First-principles data

Cs3Ag3Sb2 in No. 166; r2SCAN+rVV10; volume 36.2 Å³ per atom
GdAlWO6 in No. 149; r2SCAN+U; formation energy -3.04 eV per atom